First-principles data

Task: estimate the r2SCAN+rVV10 result for the (1 0 0) surface of orthorhombic potassium cadmium trichloride in Pnma, No. 62.
Answer: specific surface energy 0.34 J/m2

Task: estimate the r2SCAN result for the (1 0 3) surface of tetragonal Ag3Pd2Li in P4/mmm, No. 123.
Answer: specific surface energy 1.04 J/m2

Task: estimate the r2SCAN result for the (100) surface of Ac4Pt3Te in Amm2.
Answer: specific surface energy 0.61 J/m2

Task: estimate the r2SCAN result for the (0 1 0) surface of monoclinic NbCuO3 in C2/m, No. 12.
Answer: specific surface energy 0.81 J/m2

Q: What does r2SCAN give for the (1 1 2) surface of orthorhombic AgPdY in Pmma, No. 51?
A: The specific surface energy is 0.99 J/m2.

Q: What does r2SCAN give for the (01-15) surface of rhombohedral Ir3Fe2 in R-3m, No. 166?
A: The specific surface energy is 2.26 J/m2.

Q: What does r2SCAN give for the (0 1 0) surface of orthorhombic zinc diphosphide in Imm2, No. 44?
A: The specific surface energy is 0.59 J/m2.

Task: estimate the r2SCAN result for the (3 3 1) surface of cubic InCo2Ge in Fm-3m, No. 225.
Answer: specific surface energy 0.83 J/m2